DFT results

Within r²SCAN, CaIn4Sn in Cmcm is found to have an energy above hull of 64 meV/atom.